DFT results

Crystal	Case	Functional	Remark	e33 [C/m2]
aluminum-doped Hf₀.₂₅Zr₀.₇₅O₂ in the polar Pca2_1 phase, Al on 6.25% of cation sites with compensating V_O on 1.56% of O sites	unstressed, one Zr₂₃Hf₇Al₂O₆₃ special quasi-random structure, single-domain, long axis labelled 1, positive 3 along the polarization relative to the fluorite parent phase	DFT (PBEsol)	not checked against measurements; functionals disagree widely	-1.45